Computed values

When hexagonal AlB3N3P in P-6m2, no. 187 is calculated with DFT-PBE, the hole mass (harmonic mean over directions) is 0.546 m_e. When rhombohedral InGaNAs in R3m, no. 160 (+2% uniaxial strain along [0001]) is calculated with DFT-PBE, the mean transverse strain is -0.425 %.